{"formula": "NbWS3Se", "sg": "P3m1", "xc": "HSE06+D3(BJ)", "energy of formation [eV per atom]": -1.04}
{"formula": "Mg2PtCu", "sg": "P4/mmm", "xc": "PET-MAD-S 1.6 (machine-learned potential)", "remark": "doubtful: it relaxed to a cell whose proportions differ from the given one's by over 8%", "energy of formation [eV per atom]": -0.52}
{"formula": "Zr3Mo", "sg": "Imma", "xc": "HSE06", "energy of formation [eV per atom]": 0.18}
{"formula": "Sr2LaFeRu2O9", "sg": "P-3m1", "xc": "r2SCAN", "energy of formation [eV per atom]": -2.29}
{"formula": "ordered In0.5Ga0.5As", "sg": "I-42d", "xc": "vdW-DF-cx", "remark": "doubtful: it includes the strain energy of another functional's geometry", "energy of formation [eV per atom]": -0.22}
{"formula": "La3As2S", "sg": "Immm", "xc": "HSE06", "energy of formation [eV per atom]": -2.04}
{"formula": "CsSbO2", "sg": "C2/c", "xc": "MACE-MPA-0+D3(BJ) (machine-learned potential)", "remark": "doubtful: it relaxed to a cell whose proportions differ from the given one's by over 8%", "energy of formation [eV per atom]": -1.71}
{"formula": "Nb2W3Ta4", "sg": "P-3m1", "xc": "HSE06", "energy of formation [eV per atom]": -0.06}
{"formula": "BaPtTe", "sg": "P-6m2", "xc": "PBEsol", "energy of formation [eV per atom]": -1.13}
{"formula": "TiSn3S8", "sg": "R-3m", "xc": "BLYP", "energy of formation [eV per atom]": -0.52}
{"formula": "Hg3S2Te", "sg": "P3m1", "xc": "r2SCAN-L", "energy of formation [eV per atom]": -0.11}
{"formula": "Pt3TeS3Se2", "sg": "Cm", "xc": "r2SCAN+D3(BJ)", "energy of formation [eV per atom]": -0.45}
{"formula": "Ta3W4Ti", "sg": "Pmm2", "xc": "WC", "remark": "doubtful: it includes the strain energy of another functional's geometry", "energy of formation [eV per atom]": 0.07}
{"formula": "IrSiTe", "sg": "P2_1/c", "xc": "LDA", "remark": "doubtful: it includes the strain energy of another functional's geometry", "energy of formation [eV per atom]": -0.48}
{"formula": "K2Bi2O5", "sg": "P1", "xc": "WC", "energy of formation [eV per atom]": -1.25}
{"formula": "ScCuAl2", "sg": "P4/mmm", "xc": "OFR2", "energy of formation [eV per atom]": -0.36}